With MS2, we obtain for SrCaScCuO6 (F-43m) (remark: doubtful: it includes the strain energy of another functional's geometry) an enthalpy of mixing ΔH_mix from the Fm-3m end members Sr2ScCuO6 and Ca2ScCuO6 of 3.009 meV/atom.